DFT results

1. bare a-InGaZnO4, surface In atom (bonded to 4 O, and to F of the adsorbate; 1.2 Å below the adsorbate-free surface's top heavy atom) beside intact adsorbed SiF4, adsorbate coverage of 0.86 per nm²: PBEsol ΔSCF on r²SCAN+rVV10 geometries (remark: its lab check passed, but had no case like this; one small patch, and a learned potential made the glass; its calibration, in a metal, may not carry over) core-level In 3d5/2 binding energy (from the vacuum level of the adsorbate-free surface, calibrated to one measured line) 450.71 eV